Calculated properties

| crystal | case | functional | remark | result |
|---|---|---|---|---|
| amorphous In-Zn-O with In:Zn = 1:3 | Zn atom (bonded to 4 O at 1.93 to 2.08 Å), defect-free quenched configuration #5 | HSE06 on r²SCAN geometries | such values missed their lab check; a learned potential made the glass | ⁶⁷Zn C_Q 33.3 MHz |
| amorphous InGaZnO4 (cooled at 3 K/ps) | Zn atom (bonded to 5 O; 3.22 Å from the defect) at an O vacancy (charge 0; the missing O was bonded to 2 In and 1 Ga; nearest metals In at 1.4 Å, In at 2.3 Å, Ga at 2.4 Å, In at 3.1 Å and Zn at 3.2 Å) | HSE06 on r²SCAN geometries | such values missed their lab check; a learned potential made the glass | ⁶⁷Zn C_Q -18.0 MHz |
| a-In–Ga–Zn–O with cation ratio In:Ga:Zn = 2:1:3 | Zn atom (bonded to 4 O; 3.88 Å from the defect) at interstitial H (charge -1; as a hydroxyl; nearest metals Zn at 2.4 Å, Zn at 2.5 Å, Ga at 2.5 Å, In at 2.8 Å and Ga at 3.0 Å) | r²SCAN | such values missed their lab check; a learned potential made the glass; metals trap two of the electrons, and in HSE06 such forms are almost never as stable as charge +1; includes a lasting rearrangement of the glass | ⁶⁷Zn C_Q 12.2 MHz; electric field gradient asymmetry parameter 0.70 |
| amorphous In-Zn-O with In:Zn = 5:1 | Zn atom (bonded to 5 O at 1.98 to 2.49 Å), defect-free quenched configuration #7 | HSE06 on r²SCAN geometries | such values missed their lab check; a learned potential made the glass | ⁶⁷Zn C_Q -17.3 MHz |
| amorphous Ga-Zn-O with Ga:Zn = 2:1 | Zn atom (bonded to 4 O at 1.86 to 2.17 Å), defect-free quenched configuration #5 | HSE06 on r²SCAN geometries | such values missed their lab check; a learned potential made the glass | ⁶⁷Zn C_Q 36.0 MHz |
| amorphous Ga-Zn-O with Ga:Zn = 1:2 | Zn atom (bonded to 4 O; 2.94 Å from the defect) at an O vacancy with one H 3.9 Å away (charge -1; as H on metal; the missing O was bonded to 4 Zn; the metals nearest to the vacant site are Zn at 1.6 Å, Zn at 1.8 Å, Zn at 1.9 Å, Zn at 2.1 Å and Zn at 2.9 Å) | r²SCAN | such values missed their lab check; a learned potential made the glass; it may ionize in a larger cell; metals trap two of the electrons, and in HSE06 such forms are almost never as stable as charge +1 | ⁶⁷Zn C_Q 18.8 MHz; electric field gradient asymmetry parameter 0.64 |
| amorphous Ga-Zn-O with Ga:Zn = 1:1 | Zn atom (bonded to 4 O; 2.37 Å from the defect) at interstitial H (charge +1; as a hydroxyl; nearest metals Zn at 2.4 Å, Zn at 2.4 Å, Zn at 2.4 Å, Zn at 2.7 Å and Ga at 2.7 Å) | HSE06 on r²SCAN geometries | such values missed their lab check; a learned potential made the glass | ⁶⁷Zn C_Q -29.9 MHz |
| amorphous In-Zn-O with In:Zn = 2:1 | Zn atom (bonded to 4 O; 2.84 Å from the defect) at an O vacancy holding two H (charge +2; as one H on metal and a hydroxyl; the missing O was bonded to 4 In; nearest metals In at 1.9 Å, In at 2.4 Å, In at 2.5 Å, In at 2.9 Å and Zn at 3.5 Å) | r²SCAN | such values missed their lab check; a learned potential made the glass | ⁶⁷Zn C_Q 23.3 MHz; electric field gradient asymmetry parameter 0.63 |